At the CCSD(T)//ωB97X-D3(BJ) level, the gas-phase dissociation Hdmamp → dmamp + H (parent molecule: 1-dimethylamino-2-methyl-2-propanol, dmamp: 1-dimethylamino-2-methyl-2-propoxyl radical) (remark: not checked against measurements) shows a bond dissociation energy D_0 of 4.55 eV. According to CCSD(T)//ωB97X-D3(BJ), the loss of AsH3 from ZrCl4(AsH3) to give ZrCl4 in the gas phase (remark: not checked against measurements) has a bond dissociation energy D_0 of 0.27 eV. According to PBE0-D3(BJ)//ωB97X-D3(BJ), the gas-phase dissociation RuH(iPr-amd)(CO)2 → RuH(CO)2 + iPr-amd (iPr-amd: N,N'-diisopropylacetamidinato) (remark: not checked against measurements) has a bond dissociation energy D_0 of 4.18 eV. At the ωB97M-V//ωB97X-D3(BJ) level, the gas-phase dissociation CoCp(CO)(NMe3) → Co(CO)(NMe3) + Cp (remark: not checked against measurements; a ground state's spin is unsure) shows a bond dissociation energy D_0 of 2.96 eV. At the B2GP-PLYP-D3(BJ)//ωB97X-D3(BJ) level, the gas-phase dissociation SiMe3(hfac) → SiMe3 + hfac (hfac: hexafluoroacetylacetonato) (remark: not checked against measurements) shows a bond dissociation energy D_0 of 4.76 eV. According to ωB97M-V//ωB97X-D3(BJ), the gas-phase dissociation Mg(EtCp)(NH2) → Mg(EtCp) + NH2 (remark: not checked against measurements) has a bond dissociation energy D_0 of 3.68 eV. According to CCSD(T)//ωB97X-D3(BJ), the gas-phase dissociation Te(NEt2)(OH) → Te(NEt2) + OH (remark: not checked against measurements) has a bond dissociation energy D_0 of 2.77 eV. According to CCSD(T)//ωB97X-D3(BJ), the gas-phase dissociation GeCl2(NEtMe) → GeCl(NEtMe) + Cl (remark: not checked against measurements) has a bond dissociation energy D_0 of 1.90 eV. According to ωB97M-V//ωB97X-D3(BJ), the gas-phase dissociation Sb(tBu)Cl2 → Sb(tBu)Cl + Cl (remark: not checked against measurements) has a bond dissociation energy D_0 of 3.49 eV. According to CCSD(T)//ωB97X-D3(BJ), the gas-phase dissociation Mn(OH)(CO)3 → Mn(CO)3 + OH (remark: not checked against measurements; some of this molecule's thresholds have a large triples correction; spin-contaminated) has a bond dissociation energy D_0 of 4.76 eV. According to B2GP-PLYP-D3(BJ)//ωB97X-D3(BJ), the gas-phase dissociation Fe(cod) → Fe + cod (cod: 1,5-cyclooctadiene) (remark: not checked against measurements) has a bond dissociation energy D_0 of 0.44 eV. According to B2GP-PLYP-D3(BJ)//ωB97X-D3(BJ), the gas-phase dissociation SeMe(OSiMe3) → SeMe + OSiMe3 (remark: not checked against measurements) has a bond dissociation energy D_0 of 2.83 eV. At the r2SCAN-D4//ωB97X-D3(BJ) level, the gas-phase dissociation Hf(OMe)3(OSiMe3) → Hf(OMe)2(OSiMe3) + OCH3 (remark: not checked against measurements) shows a bond dissociation energy D_0 of 4.90 eV. According to B2GP-PLYP-D3(BJ)//ωB97X-D3(BJ), the gas-phase dissociation SbH2(NEt2) → SbH(NEt2) + H (remark: not checked against measurements) has a bond dissociation energy D_0 of 2.52 eV. At the PBE0-D3(BJ)//ωB97X-D3(BJ) level, the gas-phase dissociation PtHMe(cod) → PtH(cod) + CH3 (cod: 1,5-cyclooctadiene) (remark: not checked against measurements) shows a bond dissociation energy D_0 of 3.03 eV. At the CCSD(T)//ωB97X-D3(BJ) level, the gas-phase dissociation PdCpH → PdCp + H (remark: not checked against measurements; a structure keeps a stray imaginary mode) shows a bond dissociation energy D_0 of 2.58 eV.